Computed values

When hexagonal Au1 Cs2 Fe2 O3 in #173 is calculated with DFT-r2SCAN, the computed bandgap is 1.1 eV. We ran DFT-r2SCAN on tetragonal Mg1 Na1 P1 S4 in #82 and found that its mass per unit volume is 2.21 g/cm³, its decomposition energy (negative if stable) is 35 meV/atom and its E_coh per atom is 3.53 eV atom⁻¹. When monoclinic Al1 Be2 F8 Li1 in #12 is calculated with DFT-r2SCAN, the E_form is -3.5 eV atom⁻¹. We ran r2SCAN+rVV10 on rhombohedral Ge2 S1 Se1 in #160 and found that its E_form is -0.2 eV atom⁻¹. When LiY2Al3 in P63/mmc is calculated with DFT-r2SCAN, the mean atomic volume is 20 Å³/atom. When Co2MoGa in Fm-3m is calculated with DFT-r2SCAN, the mean atomic volume is 13 Å³/atom. When orthorhombic Mn7 O12 Zr1 in #71 is calculated with DFT-r2SCAN, the mean atomic volume is 10 Å³/atom. We ran DFT-r2SCAN on monoclinic Hg3 Te4 Tl2 in #15 and found that its mass per unit volume is 8.25 g/cm³, its decomposition energy (negative if stable) is -9 meV/atom and its E_coh per atom is 1.89 eV atom⁻¹. When trigonal K2 O6 S2 in #150 is calculated with DFT-HSE06, the computed bandgap is 7.0 eV. We ran DFT-r2SCAN on orthorhombic Al1 Zr2 in #65 and found that its magnetization M is 0.0 μB/atom. We ran DFT-r2SCAN on hexagonal Cr1 Ir2 Zn1 in #194 (treated as non-magnetic) and found that its B_0 is 263 GPa. When Ca4CuBN4 in P4/mmm is calculated with DFT-PBE, the computed minimum direct energy gap is 0.22 eV. When triclinic H6 O6 Si1 Zn1 in #1 is calculated with r2SCAN+rVV10, the magnetization M is 0.0 μB/atom. When tetragonal F12 K2 Ra2 V3 in #139 is calculated with r2SCAN+rVV10, the magnetization M is 0.0 μB/atom. We ran DFT-r2SCAN on orthorhombic Li2 Np1 Se3 in #65 and found that its mean atomic volume is 25 Å³/atom. When rhombohedral Al1 B1 Ba1 C1 O6 in #161 is calculated with DFT-PBE, the E_form is -2.4 eV atom⁻¹. We ran DFT-PBEsol on trigonal Cu1 Na1 Sn2 Y2 in #156 and found that its mean atomic volume is 23 Å³/atom. We ran DFT-r2SCAN on Th3FeSb5 in P63/mcm and found that its mass per unit volume is 9.36 g/cm³, its E_coh per atom is 4.65 eV atom⁻¹ and its Fermi-level density of states is 0.46 per eV per atom. We ran DFT-HSE06 on monoclinic O4 Sb1 Y1 in #13 and found that its computed minimum direct energy gap is 4.43 eV. When Zn(OH)F in Pnma is calculated with r2SCAN+rVV10, the magnetization M is 0.0 μB/atom. We ran DFT-PBE on LiScRh2 in Fm-3m and found that its magnetization M is 0.0 μB/atom. When hexagonal Ge1 Ti8 in #189 is calculated with DFT-r2SCAN, the E_form is -0.2 eV atom⁻¹. We ran DFT-r2SCAN on hexagonal Co3 Cu2 Y1 in #191 and found that its magnetization M is 0.0 μB/atom. When hexagonal O6 Os2 Ra1 in #193 is calculated with DFT-r2SCAN, the mean atomic volume is 16 Å³/atom.